We ran RPBE//rev-vdW-DF2 on the reaction BH* → B* + H* on Mo(111) (remark: not checked against measurements) and found that its surface reaction energy ΔE, each adsorbate in its own cell is 0.03 eV. We ran optB88-vdW//rev-vdW-DF2 on MoO(OH)(ads) → MoO2(ads) + H(ads) on Si-terminated tetragonal MoSi2(112) (remark: this method puts whole depositions too far uphill) and found that its surface reaction energy ΔE, each adsorbate in its own cell is -0.71 eV. We ran r2SCAN+rVV10 on the reaction HfCpCl3 → Hf(C5H5)Cl2* + Cl* (HfCpCl3 = trichloro(cyclopentadienyl)hafnium) at a full inhibitor layer of bis(dimethylamino)dimethylsilane (bound by SiMe2(NMe2)2 → SiC6H17N2* + ½ H2; 1.9 per nm²) on bare Ru(0001) (1.57 nm² cell) (remark: not checked against measurements; the inhibitors move aside, over an unknown barrier) and found that its final-state energy with products adsorbed, relative to reactants at infinite separation is -1.23 eV. We ran optB88-vdW//r2SCAN+rVV10 on the reaction C6H6N* + H2O → aniline + OH* at a full inhibitor layer of aniline (bound by aniline → C6H6N* + ½ H2; 2.0 per nm²) on bare W(110) surface (1.48 nm² supercell) (remark: r2SCAN+rVV10 missed its lab check on layers' densities and losses) and found that its final-state energy with products adsorbed, relative to reactants at infinite separation is -1.08 eV, its overall reaction energy, separated reactants to separated products is 1.14 eV and its energy of desorption of the volatile product is 2.23 eV. We ran RPBE//rev-vdW-DF2 on the reaction Ti(CH3NCH2)(N(CH3)2)3* → Ti(N(CH3)2)3* + CH3NCH2* on Al-terminated Al3Ti(110) (remark: this method puts whole depositions too far uphill) and found that its surface reaction energy ΔE, each adsorbate in its own cell is -0.47 eV. We ran r2SCAN+rVV10 on the reaction Ru(tmm)(CO)3 → Ru(tmm)(CO)2* + CO (Ru(tmm)(CO)3 = tricarbonyl(trimethylenemethane)ruthenium) on amorphous Al2O3 with 7.2 OH per nm² (1.11 nm² cell) (remark: not checked against measurements; one patch of a glass that a learned potential made; the slab has a lower form) and found that its final-state energy with products adsorbed, relative to reactants at infinite separation is 0.26 eV, its overall reaction energy, separated reactants to separated products is 0.58 eV and its energy of desorption of the volatile product is 0.32 eV. When the reaction O-H* + Ru(EtCp)2 → O-Ru(EtCp)* + EtCpH (Ru(EtCp)2 = bis(ethylcyclopentadienyl)ruthenium) at a full inhibitor layer of butanethiol (bound by BuSH + OH* → C4H9S* + H2O; 5.2 per nm²), less one molecule per cell, on amorphous InGaZnO4 with 6.9 OH per 100 Å² of surface (1.16 nm² supercell) is calculated with optB88-vdW//r2SCAN+rVV10 (remark: not checked against measurements; a spectator ligand has slipped on or left its metal; one patch of a glass that a learned potential made; the reference layer relaxed to a lower form; the slab has a lower form), the final-state energy with products adsorbed, relative to reactants at infinite separation is 2.75 eV. When the decomposition of TiNCl* to TiN* and Cl* on the N/Ti-terminated (100) surface of TiN is calculated with RPBE//rev-vdW-DF2 (remark: this method puts whole depositions too far uphill), the surface reaction energy ΔE, each adsorbate in its own cell is 1.05 eV. When the reaction CH3CHCHC(CH3)O* → CH3CCHC(CH3)O* + H* on Al/Sc-terminated Al3Sc(111) is calculated with r2SCAN+rVV10//rev-vdW-DF2 (remark: not checked against measurements), the surface reaction energy ΔE, each adsorbate in its own cell is -0.23 eV. When the reaction CH3C(CH2)OH* → CH3C(CH)OH* + H* on Al/Co-terminated CoAl(110) is calculated with RPBE//rev-vdW-DF2 (remark: not checked against measurements), the surface reaction energy ΔE, each adsorbate in its own cell is -0.33 eV. When the reaction AsH2* + H* → AsH* + H2(g) (elimination from an adsorbed fragment; the group's H leaves with the other site's H) at the two atoms of one dimer (Ge-AsH2 and Ge-H) on otherwise H-passivated Si(001)-2×1 surface (2.36 nm² surface cell) is calculated with RPBE//r2SCAN+rVV10 (remark: not checked against measurements), the E_rxn to the isolated products, best site sampled is 0.69 eV. When Ni(tmeda)Cl2* + Al(CH3)3* → Ni(tmeda)Cl* + Al(CH3)3Cl* on the Al/Ni-terminated NiAl(110) surface (tmeda: tetramethylethylenediamine) is calculated with optB88-vdW//rev-vdW-DF2 (remark: this method puts whole depositions too far uphill), the surface reaction energy ΔE, each adsorbate in its own cell is -0.75 eV. When the etch step (*Ge)2(*GeH)GeH + N2O(g) → (*Ge)(*GeH)GeH-O-*Ge + N2(g) (N2O inserting O into the Ge-Ge back bond) on Ge(100) 2×1 with both atoms of every dimer bearing one H (1.28 nm² surface cell) is calculated with RPBE//r2SCAN+rVV10 (remark: not checked against measurements; other bonds change too), the overall reaction energy, separated reactants to separated products is -2.01 eV, the reaction energy from the separated reactants to the adsorbed products, before desorption is -1.90 eV and the E_des(product) is -0.10 eV. When the etch step *CoCl2 + *Cl → CoCl3(g) (the Co is an adatom, and takes Cl from the terrace) on Co(0001) + 4.8 Cl nm⁻² (terrace) (0.84 nm² surface cell) is calculated with RPBE//r2SCAN+rVV10 (remark: not checked against measurements; the open-shell product is less sure), the reaction energy to the separated products is 1.96 eV and the E_des(product) is 1.86 eV. We ran r2SCAN+rVV10//rev-vdW-DF2 on the elementary step cyclo[C(CHCH3)CHCHCHCH]* → cyclo[C(CHCH2)CHCHCHCH]* + H* over Si-terminated IrSi(011) (lattice parameters b < a < c) (remark: not checked against measurements) and found that its surface reaction energy ΔE, each adsorbate in its own cell is 0.20 eV. When the reaction C6H15OSi* + H* → C6H16OSi at a full inhibitor layer of (tert-butyl)(dimethylamino)dimethylsilane (bound by SiMe2(tBu)(NMe2) + H* → SiC6H15* + C2H7N; 2.1 per nm²) on amorphous SiO2 with 4.1 OH per 100 Å² of surface (1.45 nm² supercell) is calculated with r2SCAN+rVV10 (remark: this method missed its lab check on layers' densities and losses; one patch of a glass that a learned potential made; the slab has a lower form), the reaction energy to the separated products is 2.50 eV.